First-principles data

crystal & space group & case & theory & result & experiment \\
\hline
tetragonal CaPbF$_{4}$ & P4/nmm & - & HSE06@PBE & calculated minimum direct band gap 5.404 eV & - \\
tetragonal Nd$_{2}$NiO$_{4}$ & I4/mmm & +2% (110) biaxial strain & rigid-ion Morse (force field) & energy difference ΔE with respect to the unstrained lattice 8.888 meV atom⁻¹; half-trace of the in-plane stress tensor (compression negative) 4.866 GPa & - \\
orthorhombic ZrTiO$_{4}$ & Cmmm & +1.5% strain applied along the [001] axis & DFT-LDA & a-axis length 6.547 Å; lattice parameter b 6.625 Å; c-axis lattice parameter 3.132 Å; ρ$_{calc}$ 4.965 g/cc; mean nearest-neighbour distance 1.972 Å; d$_{min}$(Zr–first shell) 2.065 Å & unstrained ZrTiO4 (orthorhombic, Pbcn): density = 5.15 g/cm³ (theoretical density from unit cell) \\
Ag2AlGaS4 & I-4 & - & GGA-PBEsol & electron effective mass m* 0.18 mₑ & - \\